First-principles data

Nb3VGa2C2 (P3m1) | mBEEF (remark: doubtful: it includes the strain energy of another functional's geometry) | formation energy from the elements -0.6 eV per atom
ZrPdIn5 (P4/mmm) | DFT-PBEsol | formation energy from the elements -0.3 eV per atom
KAsF4 (C2) | SevenNet-l3i5 (machine-learned potential) | volume 18 Å^3/atom
Yb2CdS4 (I4_1/amd), neutral antisite cadmium on the sulfur sublattice, 28-atom supercell, referenced to the pure elements | r²SCAN+D4 (remark: doubtful: it includes the strain energy of another functional's geometry) | E_form 1.1 eV
HfVO4(010) surface (P2/c), 5.1 Å slab | DFT-HSE06 | net magnetic moment μ 0.2 Bohr magnetons per atom
Ni2AuIn (I-4m2) | MACE-MPA-0 (machine-learned potential) | lowest zone-center optical phonon frequency (negative if imaginary) 90.36 cm-1
Mg3La4Y(110) surface (P4/mmm), 5.4 Å slab | DFT-PBEsol | surface energy 0.8 J/m^2
MgNi4Zn (F-43m), gallium-for-zinc substitution, 1/4 substitution | DFT (LDA) | electronic DOS in a window of about ±0.4 eV centered on the Fermi energy 0.961 states/eV per atom
Mg2Zn2S3Te(010) surface (Cm), 6.0 Å slab | DFT-HSE06 | ionization energy 6.3 eV
PdNi4, (110) film, about 9 Å thick ({100} on the underlying cubic axes) | DFT (LDA) | theoretical bandgap 0.0 eV
IrPt(100) surface (P4/nmm), 6.8 Å slab | DFT-PBEsol | surface energy 2.8 J/m^2
Pt7Sn3 (C2/m) | rMS-RPBEl (remark: doubtful: it includes the strain energy of another functional's geometry) | formation energy from the elements -0.4 eV per atom